Simulation summary

At the ωB97X-D3(BJ) level, the gas-phase protolysis MnCp2 + HCOOH → Mn(HCOO)Cp + CpH (remark: a ground state's spin is unsure) shows an activation entropy at 298 K and 1 bar (from separated reactants, sextet path) of -163.8 J/(mol K) and a zero-point contribution to the activation enthalpy (from separated reactants, sextet path) of -10.6 kJ/mol.